{"formula": "RuNb7Si8O32", "sg": "I-42m", "xc": "DFT (PBEsol)", "crystal density [g/cc]": 4.86, "E_hull (compound itself excluded from the hull) [meV/atom]": 211, "N(EF) [per eV per atom]": 0.16}
{"formula": "IrZnIn", "sg": "Pmmm", "xc": "DFT (r2SCAN)", "crystal density [g/cc]": 10.85, "E_hull (compound itself excluded from the hull) [meV/atom]": 10, "cohesive energy per atom [eV per atom]": 3.93, "N(EF) [per eV per atom]": 0.27}